r2SCAN+rVV10 gives a 5-layer stack of MoS2 in AbA BaB CbC BaB AbA stacking (sites lettered from the bottom, anions in capitals) (remark: not checked against measurements) a layer-layer binding energy per vdW interface of 22.25 meV Å⁻², a dipole potential step (upper vacuum relative to lower vacuum) of 0.0 mV and an out-of-plane 2D polarisation (positive upwards) of 0.000 pC/m. r2SCAN+rVV10 gives a 4-layer stack of WSe2 in AbA CaC AcA CbC stacking (sites lettered from the bottom, anions in capitals) (remark: not checked against measurements) a layer-layer binding energy per vdW interface of 22.03 meV Å⁻², a dipole potential step (upper vacuum relative to lower vacuum) of 0.0 mV and an out-of-plane 2D polarisation (positive upwards) of 0.000 pC/m.